Simulation summary

Q: What does PBEsol give for polar Pca2₁ ZrO₂ containing Bi on 12.5% of cation sites together with compensating O-site vacancies on 3.12% of O sites (zero stress, single Zr₂₈Bi₄O₆₂ SQS, single domain, axis 1 ∥ long axis, axis 3 ∥ P (fluorite reference)) (remark: not checked against measurements)?
A: The d33,f with in-plane substrate clamping, along c is -7.30 pm/V.

Task: estimate the CCSD(T)//ωB97X-D3(BJ) result for the gas-phase dissociative ionization e⁻ + Ni(CO)4 → Ni(CO)3⁺ + CO + 2 e⁻ (remark: not checked against measurements; a large triples correction).
Answer: thermochemical reaction threshold ΔE(0 K) 9.50 eV

Q: What does r²SCAN-D4//ωB97X-D3(BJ) give for the gas-phase dissociative electron attachment e⁻ + GeMeF → GeF + CH3⁻ (remark: not checked against measurements)?
A: The thermochemical reaction threshold ΔE(0 K) is 2.74 eV.

Q: What does transition-state theory on r²SCAN+rVV10 give for the reaction Si-O + H2O → Si-OH + H-O of one molecule with one Si-O bond in SiO₂ (amorphous, ordinary density, from bond switching) (attack on Si bonded to 4 O, cleaving one 1.64 Å bond to O that bridges 2 Si at 143°, site chosen for low product energy) (remark: not checked against measurements; the glass is a bond-switching model; no tunnelling or back reaction)?
A: The pre-exponential factor including the ZPE term at 900 °C (log10 of the value in s⁻¹) is 12.3.

Task: estimate the PBE0-D3(BJ)//ωB97X-D3(BJ) result for the gas-phase DEA reaction e⁻ + TiF → Ti + F⁻ (remark: not checked against measurements; a ground state's spin is unsure).
Answer: thermochemical reaction threshold ΔE(0 K) 2.83 eV

Task: estimate the PBEsol result for a (001) TiO₂/SiO₂ SL (anatase) (3 and 1 cation planes in turn, stress-free, space group C2, the ideal anatase cell's axes a ≤ b, single domain at 0 K and fixed strain) (remark: the same calculation in r2SCAN+rVV10 missed its lab check).
Answer: average total (electronic + ionic) dielectric constant 20.0, out-of-plane static relative permittivity 15.1, total (electronic + ionic) dielectric constant along a 22.4, static permittivity ε_b 22.4 and static permittivity parallel to the c axis 15.2

Q: What does PBEsol ΔSCF on HSE06 geometries give for an O atom (bonded to 2 Si at 1.67 to 1.81 Å and 1 Al at 1.89 Å; 4.6 Å from the defect's centre; 0.5 Å into the amorphous Al2O3 from the interface) at an O vacancy (charge +2; 1.7 Å into the amorphous SiO2 from the interface) in a stack of all-amorphous Al₂O₃-on-SiO₂ stack (remark: atoms' shifts narrowly missed their lab check; one small model of the interface; atoms move off their sites; not converged with the cell's size)?
A: The O 1s core-level shift relative to the same atom in the defect-free structure is 3.64 eV, the initial-state O 1s binding energy shift relative to the same atom in the defect-free structure is 3.77 eV and the contribution of final-state screening to the oxygen 1s XPS shift compared with the same atom without the defect is -0.13 eV.

Task: estimate the r²SCAN result for Sn migration by the interstitial mechanism in diamond cubic Si (space group Fd-3m) (path: the lowest for long-range travel, charge +2) (remark: this method missed its lab check).
Answer: lowest eigenvalue of the saddle-point elastic dipole tensor relative to the orientation-averaged ground state (positive for lattice expansion) -4.6 eV, intermediate principal value of the saddle-point elastic dipole tensor relative to the orientation-averaged ground state (positive = expansive) -4.6 eV and maximum eigenvalue of the elastic dipole difference P_saddle − ⟨P_gs⟩, with ⟨ ⟩ the average over orientations (positive = expansive) 6.2 eV

Task: estimate the RPBE on r²SCAN geometries result for Mo migration by the vacancy mechanism in Ti2AlC (space group P63/mmc) (on Al's site, paired with a vacancy of Al) (remark: not checked against measurements; an upper bound; activation energies built on it missed their lab check).
Answer: E_m in the (001) plane 0.81 eV and maximum saddle-point energy of the dopant-moving jumps, with the lowest dopant–vacancy pair as zero 0.63 eV

Q: What does optB88-vdW//rev-vdW-DF2 give for HfBr₃(ads) on HfN(100) with Hf/N termination (remark: the same calculation in rev-vdW-DF2 missed its lab check)?
A: The energy of adsorption (negative = exothermic) is -4.35 eV and the energy of formation from Hf(s), HBr(g) and H₂(g) is -7.11 eV.

Q: What does HSE06 on r²SCAN geometries give for a Zn atom (neighbours O at 1.83, 1.85 and 1.97 Å; nearest metal Zn at 2.66 Å; 2.31 Å from the defect) at an O vacancy (charge +1; the missing O was bonded to 1 In and 3 Zn; nearest metals In at 2.2 Å, Zn at 2.2 Å, Zn at 2.3 Å, Zn at 2.5 Å and Zn at 3.7 Å) in amorphous indium gallium zinc oxide with an atomic ratio of In:Ga:Zn = 2:1:2 (remark: not checked against measurements; a learned potential made the glass; it may ionize in a larger cell; the isotropic part lacks core polarization; this form is never the stable one in HSE06)?
A: The isotropic value of the ⁶⁷Zn hyperfine A tensor is 3.5 MHz, the zinc-67 principal hyperfine parameter A of smallest magnitude is 1.8 MHz, the intermediate-magnitude ⁶⁷Zn A-tensor principal component is 3.2 MHz and the principal ⁶⁷Zn hyperfine coupling constant of largest magnitude is 5.6 MHz.

Q: What does r²SCAN give for an O atom (bonded to 2 In and 1 Ga; 2.53 Å from the defect) at interstitial H (charge -1; as a hydroxyl; nearest metals Ga at 2.3 Å, Ga at 2.5 Å, In at 2.7 Å, In at 2.9 Å and Ga at 2.9 Å) in a-InGaZnO₄ (cooling rate 3 K/ps) (remark: such values missed their lab check; a learned potential made the glass; it may ionize in a larger cell; metals trap two of the electrons, and in HSE06 such forms are almost never as stable as charge +1; includes a lasting rearrangement of the glass)?
A: The nuclear quadrupole coupling constant C_Q of ¹⁷O is 5.02 MHz and the quadrupolar asymmetry parameter η_Q is 0.62.

Q: What does r²SCAN give for a Zn atom (bonded to 4 O at 1.95 to 2.00 Å) (the lower in coupling of 2 such) in amorphous indium gallium zinc oxide with an atomic ratio of In:Ga:Zn = 5:1:6 (defect-free, melt-quenched sample 1) (remark: such values missed their lab check; a learned potential made the glass)?
A: The ⁶⁷Zn NMR quadrupolar coupling parameter C_Q is -7.7 MHz and the quadrupolar asymmetry parameter η_Q is 0.73.

Task: estimate the r²SCAN result for a free-standing 1.07 nm thick (001) film of TiSi₂ (space group No. 70) (a < b < c setting, 5 atomic planes, ordered H adatoms on the top face, coverage 5.1 nm⁻²) (remark: this method missed its lab check on elements' work functions).
Answer: electron work function W, mean of the top and bottom sides 3.81 eV

Task: estimate the ωB97M-V/SMD//B3LYP-D4 result for the first intermediate in the aqueous cleavage of the Si-N bond of Si(OH)3-NH2 (a cluster model of silicon nitride) by OH⁻ (4 further explicit waters, etchant at 1 mol/L, associative path; at this point: adduct).
Answer: Si-N Wiberg bond order (bond to the leaving group) 0.72, q_IAO(central Si) 1.82 e and leaving N atom charge (IAO) -1.01 e

Task: estimate the DD-RSH-CAM result for a substitutional Ru impurity at the Ga site in ZB GaAs.
Answer: upper limit of the stable charge-state range 1 e and minimum stable charge q_min -1 e